First-principles data

BEEF-vdW run on V5Pb in Cmmm finished: DOS within ~0.2 eV of E_F = 0.978 states/eV per atom
BEEF-vdW run on LaPtGaN in P4/nmm finished: DOS within ~0.2 eV of E_F = 0.334 states/eV per atom
r2SCAN run on alpha-Ta2C in P-3m1, +1.6% biaxial strain in the (11-20) plane, other dimensions held finished: DOS within ~0.2 eV of E_F = 0.238 states/eV per atom, mean biaxial stress (tension positive) = 9.698 GPa
SCAN run on CaY2Cu in P4/mmm finished: DOS within ~0.2 eV of E_F = 0.910 states/eV per atom, average Fermi velocity = 2.866 10⁵ m/s
OFR2 run on BaZnIn in C2/m finished: DOS within ~0.2 eV of E_F = 0.762 states/eV per atom
r2SCAN run on LaIrZn in P-6m2, uniaxial strain ∥ [1-100]: +0.8% finished: DOS within ~0.2 eV of E_F = 0.452 states/eV per atom, average Fermi velocity = 4.398 10⁵ m/s, elastic strain energy = 0.024 meV/atom, uniaxial stress (tension positive) = -0.052 GPa
PBEsol+U run on ordered Zn0.5Cd0.5O in P4/mmm, uniaxial strain ∥ [001]: +2.4% finished: DOS within ~0.2 eV of E_F = 0.076 states/eV per atom, elastic strain energy = 2.749 meV/atom, uniaxial stress (tension positive) = 3.280 GPa
r2SCAN+rVV10 run on PdAuAgIn in I-4m2 finished: DOS within ~0.2 eV of E_F = 0.350 states/eV per atom, average Fermi velocity = 10.31 10⁵ m/s
r2SCAN run on palladium monogermanide in R-3m finished: DOS within ~0.2 eV of E_F = 0.396 states/eV per atom, average Fermi velocity = 9.263 10⁵ m/s, ħω_p (directional average) = 7.467 eV, Drude ħω_p (ab-plane component) = 7.686 eV, Drude plasma energy ħω_p along the c axis = 7.009 eV, ⟨ρλ⟩ (orientational average) = 8.865 10⁻¹⁶ Ω m²
r2SCAN+SOC run on Ga4AlN4As in I-4m2, at 20 GPa finished: DOS within ~0.2 eV of E_F = 0.060 states/eV per atom
r2SCAN-L run on L12 ZrPt3 in Pm-3m finished: DOS within ~0.2 eV of E_F = 0.201 states/eV per atom, average Fermi velocity = 3.420 10⁵ m/s
r2SCAN run on Pd4AuIn in C2/m, at 9 GPa finished: DOS within ~0.2 eV of E_F = 0.389 states/eV per atom